Calculated properties

HSE06 on r2SCAN geometries run on a-InGaZnO4 cooled at a rate of 270 × 10¹² K/s, O atom (bonded to 1 In, 1 Ga and 1 Zn; 3.12 Å from the defect) at an O vacancy (charge +2; the missing O was bonded to 1 In, 1 Ga and 1 Zn; nearest metals In at 2.6 Å, Zn at 2.7 Å, Zn at 2.8 Å, Ga at 2.9 Å and In at 3.1 Å) (remark: such values missed their lab check; a learned potential made the glass; includes a lasting rearrangement of the glass) finished: ¹⁷O quadrupolar coupling constant C_Q = 5.25 MHz